DFT results

[r2SCAN on r2SCAN+rVV10 geometries] a free-standing (010) film of 6 cation layers cut from polar orthorhombic (Pca21) Hf0.5Zr0.5O2, polar axis c, Hf and Zr in alternate planes, with 1 × (O replaced by 2 F) on each face per 27 Å² cell (remark: not checked against measurements; the bare film is only metastable): substitution energy per O replaced with 2 F, relative to the clean slab, with HF as reactant and H2O as by-product (negative if exothermic) = -2.670 eV
[optB88-vdW on rev-vdW-DF2 geometries] bare anatase TiO2(101), ordered monolayer of the phosphonic acid C11H26NO3P (R-PO(OH)2 → RPO3H* + H*, R = 11-aminoundecyl, H* on a surface anion) (remark: this kind of calculation missed its lab check; at one density or more, protons moved, so the layer isn't quite the equation's product): grafting density giving the lowest per-molecule energy (of 2.58, 3.45 and 5.17) = 2.58 molecules/nm²
[HSE06] h-BN (No. 194), carbon dopant on a nitrogen site neighboring a magnesium dopant on a boron site, at the measured lattice, charge +1, spin 1/2, about Cs symmetry, nucleus: B with 3 N at 1.44 to 1.45 Å, 1.44 Å from the atom with the most spin, mean of 2 alike: e²qQ/h for ¹¹B = 3.68 MHz, electric field gradient asymmetry parameter = 0.10, site spin magnetisation (Voronoi-cell integration) = 0.005 electrons, PAW-sphere s spin population of the atom = -0.002 electrons
[HSE06] O vacancy with 2 N in place of 2 O beside it near the interface of amorphous Al2O3 on amorphous SiO2, 1.2 Å into the a-Al2O3 from interface 1 (remark: one site in one model): total spin magnetisation in charge state -1 = 1 μ_B, maximum Hirshfeld spin moment on a single atom (Al), charge state -1 = 0.40 μ_B
[ωB97M-V/SMD//B3LYP-D4 with no outer waters] aqueous conversion of [Hf(C7H5O2)(OH)3(H2O)2] (distorted pentagonal bipyramidal, singlet, ligand bound by 2 carboxyl O) to [Hf(C7H5O2)(OH)3(H2O)3] (capped octahedral, singlet, ligand bound by 1 carboxyl O), balanced by liquid water; ligand, in any protonation state: benzoate (remark: not checked against measurements): ΔG° at 25 °C = 18.2 kJ/mol
[r2SCAN+rVV10] β-Si3N4(0001) (NH2: 6.0/nm², NH: 6.0/nm²), reaction N-H* + N-B(NH2)2* → (N)2B(NH2)* + NH3 (condensation; following N-H* + BCl3 → N-BCl2* + HCl and then N-BCl2* + NH3 → N-BCl(NH2)* + HCl and then N-BCl(NH2)* + NH3 → N-B(NH2)2* + HCl; the grafted B is bonded to one NH of the surface), in-plane supercell area of 1.50 nm² (remark: the saddle covers only part of the step): ZPE correction to the activation barrier = 0.04 eV
[HSE06 at r2SCAN's lattice] Si2N2O (Cmc21), Al on Si's site next to F on O's site, charge 0, C1 symmetry, atom: the defect's Al, with 3 N and 1 F as neighbours: highest single-atom vibrational wavenumber with all other atoms frozen = 586 cm⁻¹
[HSE06] O vacancy near the interface of HfO2/SiO2 on Si(110), 0.8 Å deep in a-SiO2 from interface 1 with the top (110) surface of Si, 2-fold Si-coordinated site (remark: one site in one model; this method missed its lab check; includes rebonding): mass-weighted displacement ΔQ between charge states +1 and 0 = 13.3 amu^½ Å
[HSE06 on r2SCAN geometries] amorphous oxide with a metal composition of In:Ga:Zn = 1:4:1, Ga atom (bonded to 4 O; 3.28 Å from the defect) at interstitial H (charge -1; as H on metal; nearest metals Ga at 1.6 Å, Zn at 1.8 Å, Ga at 2.8 Å, Ga at 2.9 Å and Ga at 3.0 Å) (remark: such values missed their lab check; a learned potential made the glass; usually not the lowest form at this charge): quadrupole interaction constant C_Q of the ⁷¹Ga nucleus = 19.6 MHz
[PBEsol on HSE06 geometries] w-AlN, beryllium dopant on an aluminum site neighboring a lithium dopant on an aluminum site, charge -1, spin 1, about C1 symmetry, nucleus: Al with 4 N at 1.87 to 1.91 Å, 4.64 Å from the atom with the most spin (remark: the isotropic part lacks core polarization): ²⁷Al isotropic hyperfine coupling constant = -9.39 MHz, axial part b of the aluminum-27 hyperfine interaction (A∥ = A_iso + 2b) = 0.39 MHz
[r2SCAN+rVV10] bare (0001)-oriented ruthenium surface, Ru atom (bonded to 5 C, and to 4 Ru of the surface) of intact adsorbed (benzene)(1,3-cyclohexadiene)ruthenium, coverage 0.99 × 10¹⁴ cm⁻² (remark: partly dissociated, with a bond stretched by over 18%): shortest Ru–C bond = 2.15 Å, longest Ru–C bond = 2.33 Å, shortest bond length Ru-Ru (to the surface) = 2.42 Å, longest bond length Ru-Ru (to the surface) = 3.17 Å, height relative to the topmost heavy atom of the surface before adsorption = 1.9 Å
[harmonic transition-state theory on r2SCAN+rVV10//rev-vdW-DF2] Ir–ring bond cleavage in adsorbed Ir(cyclo[C(CH2)CHCHCHCH]) on Ir(100), giving Ir* and cyclo[C(CH2)CHCHCHCH]* (remark: the same calculation in rev-vdW-DF2 missed its lab check on barriers; an adsorbate's ring lies on the surface, and has nearly left its metal): log10(kf/s⁻¹) at 200 °C = -2.7, log10(kf/s⁻¹) at 300 °C = 0.1, log10(kf/s⁻¹) at 400 °C = 2.1